First-principles data

* Nb2CO2, ultrathin sheet: GGA-PBEsol lattice constant a 3.104 Å, mean distance to the nearest neighbour 2.102 Å, height between the outermost atoms 4.616 Å, shortest distance from Nb to its first shell of neighbours 2.082 Å, longest distance from Nb to its first shell of neighbours 2.184 Å
* phosphorus (P), ultrathin sheet, uniaxial strain εxx = +0.8%, x ∥ shortest lattice vector: GGA-PBEsol electron affinity 4.23 eV
* monoclinic PbGeO2 (No. 8), lattice parameters set to SnGeO2 values: LDA calculated band gap 1.32 eV
* hexagonal dimanganese phosphide (Mn2P) (No. 189), ferromagnetic configuration: GGA-PBEsol energy of formation -0.59 eV/atom
* tetragonal LuIn2Si (No. 123): GGA-PBEsol density 8.558 g/cm³, mean distance to the nearest neighbour 2.984 Å, lattice constant a 4.220 Å, lattice constant c 4.714 Å, mean distance from the Si site to its 12 nearest neighbours 3.104 Å
* cubic Mg3Pt3As4 (No. 215): MS2 (remark: doubtful: it includes the strain energy of another functional's geometry) energy of formation -0.29 eV/atom
* FeCoGa2 (P4/mmm), -2.4% uniaxial strain along [110]: GGA-PBEsol density of states within about 0.2 eV of the Fermi level 0.737 states/eV per atom, mean Fermi velocity 2.679 10⁵ m/s, spin polarisation near the Fermi level -51.12 %, largest spin moment on one atom 0.501 μB, uniaxial stress, positive in tension -6.694 GPa
* rhombohedral ScInGa2O6 (No. 146), under biaxial strain of +1.5% in the (0001) plane: PET-MAD-S 1.6 (machine-learned potential) volume 11.0 Å³/atom
* trigonal ordered In0.25Ga0.75Te (No. 156): PET-OMat-S+D3(BJ) (machine-learned potential) lowest optical phonon at the zone centre (negative if imaginary) 19.96 cm⁻¹
* rhombohedral HfSi4CGe4 (No. 160): r²SCAN density of states within about 0.2 eV of the Fermi level 0.442 states/eV per atom
* orthorhombic YBiAlN3 (No. 44), 4 GPa: r²SCAN calculated band gap 1.08 eV
* monoclinic W2Nb2Se7Te (No. 6), under biaxial strain of -3% in the (001) plane: PBE+D3(BJ) volume 20.0 Å³/atom
* monoclinic CsInS3 (No. 14): WC calculated band gap 2.01 eV
* trigonal Ti4Al2CO (No. 164): TPSS (remark: doubtful: it includes the strain energy of another functional's geometry) energy of formation -1.15 eV/atom
* GaGe3 (Fm-3m): LDA calculated band gap 0.00 eV
* hexagonal InSn (No. 194): GGA-PBEsol density 6.933 g/cm³, mean distance to the nearest neighbour 3.043 Å, lattice constant a 4.447 Å, lattice constant c 6.533 Å, shortest distance from Sn to another atom 3.043 Å
* orthorhombic Al2Se2ClBr (No. 25): PET-MAD-S 1.6+D3(BJ) (machine-learned potential) lowest optical phonon at the zone centre (negative if imaginary) 87.44 cm⁻¹
* hexagonal ordered Ge1.5Si1.5N4 (No. 174), under biaxial strain of +1.5% in the (0001) plane: GGA-PBE (remark: without LO-TO splitting) top optical phonon 930 cm-1
* tetragonal ordered Ge0.25Si0.75 (No. 115): GW (G0W0 from PBE) calculated smallest direct gap 1.133 eV
* gallium selenide (GaSe), ultrathin sheet: r²SCAN (remark: without LO-TO splitting) top optical phonon 308 cm-1
* CaMnSi (P4/nmm), +0.75% uniaxial strain along [001]: revPBE net moment 0.72 μB/atom
* ZnY2Se4 (Fd-3m): GGA-PBE volume 27.4 Å³/atom
* W3HfS4Se4 (P-6m2): GFN1-xTB (tight binding) elastic constant C33 79.44 GPa, elastic constant C44 10.94 GPa
* orthorhombic CaTi2O5 (No. 59), 10 GPa: HSE06 calculated smallest direct gap 4.317 eV